Calculated properties

[LDA] ordered Si₁.₅Ge₁.₅N₄ (space group Cc) (remark: doubtful: it includes the strain energy of another functional's geometry): energy of mixing ΔE_mix (reference states: Si₃N₄ and Ge₃N₄, both in space group P31c) = -3.059 meV atom⁻¹
[PET-OMAD-S (machine-learned potential)] SrCaCu4Si4 (space group Cmmm): cell volume per atom = 16.3 Å3/atom
[PBEsol] La₇Tl (space group Fm3̄m): N(E) within ~0.2 eV of E_F = 1.248 states/eV per atom
[HSE06] CsRb₃Tl₂In₂Te₄ (space group Pm): computed electronic band gap = 1.54 eV
[SevenNet-0 (machine-learned potential)] CoNiCuAl₃ (space group P3m1), +1.6% biaxial strain in the (11-20) plane, other dimensions held: strain-induced change in total energy = 6.135 meV atom⁻¹, average in-plane stress (tensile positive) = 4.756 GPa
[r2SCAN] Sc₃InYN₅ (space group Imm2): effective mass of electrons = 0.34 m_0
[HSE06] Cd2SSe (space group I41/amd), at 2 GPa: lowest zone-center optical phonon frequency (negative if imaginary) = 48.72 cm⁻¹
[r2SCAN] Sc2InAlN4 (space group R-3m), +1% uniaxial strain along [0001]: cell volume per atom = 11.0 Å3/atom
[r2SCAN] MoPd₄ (space group I4/m) (remark: without LO-TO splitting): highest-frequency Γ mode without LO–TO splitting = 214 cm⁻¹
[PBEsol] Hg3MgS2Se2 (space group Cmm2): lowest zone-center optical phonon frequency (negative if imaginary) = 17.54 cm⁻¹
[PBEsol] ZnSe (space group Cm) (remark: doubtful): static dielectric constant ε_0 = 10.1 [lab value: ZnSe (F-43m): static permittivity 9.2 (300 K)]
[MS-PBEl] Fe₄HfSi₃ (space group P4/mmm), -1% biaxial strain in the (001) plane: cell volume per atom = 11.2 Å3/atom
[MACE-MPA-0 (machine-learned potential)] Mg₆Au₂Pd (space group P3̄m1): shear modulus (VRH average) = 17.45 GPa, Hill-averaged Young's modulus = 47.51 GPa, stiffness matrix element C11 = 99.70 GPa, stiffness matrix element C12 = 58.36 GPa, stiffness matrix element C13 = 22.56 GPa, stiffness matrix element C33 = 109.9 GPa
[PET-OMat-S (machine-learned potential)] B3P2Sb (space group P3m1), +1.5% biaxial strain in the (0001) plane: cell volume per atom = 14.3 Å3/atom
[SevenNet-0 (machine-learned potential)] Ag2LiAsSe4 (space group I-4): cell volume per atom = 26.1 Å3/atom
[SevenNet-l3i5 (machine-learned potential)] Rb₆OTe₂ (space group P3̄m1): formation energy from the elements = -1.02 eV/atom
[r2SCAN] Ba₂IrZnO₆ (space group Fm3̄m), +2% biaxial strain in the (001) plane, other dimensions held (remark: not the ground state): total magnetic moment per atom = 0.30 μB/atom
[PBEsol] BaCu₄As₂ (space group Cmmm): N(E) within ~0.2 eV of E_F = 0.381 states/eV per atom, shear modulus (VRH average) = 29.76 GPa, Hill-averaged Young's modulus = 78.46 GPa, ν_VRH = 0.318, longitudinal wave velocity of the polycrystalline aggregate = 3.926 km s⁻¹, polycrystalline transverse sound velocity = 2.027 km s⁻¹
[TPSS] K₂TaRuO₆ (space group Fm3̄m) (remark: doubtful: the cells may be in different spin or electronic states, so their differences needn't come from the stated change): formation energy from the elements = -1.91 eV/atom
[DD-RSH-CAM] La₂Zr₂O₇ (space group C2/m), on the lattice of Y2Zr2O7: computed minimum direct band gap = 7.003 eV
[r2SCAN] Ga₃N₂As (space group Imm2): density = 5.969 g/cm³, average nearest-neighbour interatomic distance = 2.035 Å, average bond length from Ga to its 2 closest atoms = 1.996 Å
[vdW-DF3-opt1] RbBrF₂ (space group R3̄m), -2.25% biaxial strain in the (0001) plane: lowest zone-center optical phonon frequency (negative if imaginary) = 79.95 cm⁻¹
[GFN1-xTB (tight binding)] B₄P₃Sb (space group Amm2), +1.5% uniaxial strain along [001]: strain-induced change in total energy = 2.078 meV atom⁻¹, σ (uniaxial, tension positive) = 3.418 GPa
[PBEsol] BaBiAsB₂O₇ (space group R3) (remark: doubtful: the cell and its end members may not have kept one structure): energy of mixing ΔE_mix (reference states: BaAs₂B₂O₇ and BaBi₂B₂O₇, both in space group R32) = -3.354 meV atom⁻¹
[r2SCAN] SrCaAu2Ag2 (space group C2/m): cell volume per atom = 24.3 Å3/atom
[PBEsol] NaAgCaPbCl₆ (space group R3): cell volume per atom = 26.4 Å3/atom
[r2SCAN+rVV10] LaNiGe₂Sn (space group I4mm): computed electronic band gap = 0.00 eV
[r2SCAN] Ca₃InO (space group Pm3̄m), at 2 GPa: 300 K electron mean free path = 5.244 nm
[vdW-DF-cx] LaPdBi₂ (space group P4/nmm) (remark: doubtful: it includes the strain energy of another functional's geometry): formation energy from the elements = -0.75 eV/atom
[rVV10] Sn₂PtSe₆ (space group P3̄m1): lowest zone-center optical phonon frequency (negative if imaginary) = 22.37 cm⁻¹
[PBEsol+SOC] Fr₂TlGaCl₆ (space group Fm3̄m), on the lattice of Fr2TlInCl6 (remark: without LO-TO splitting): highest-frequency Γ mode without LO–TO splitting = 261 cm⁻¹
[HSE06] Sr2CaAl (space group P4mm): bulk modulus = 19 GPa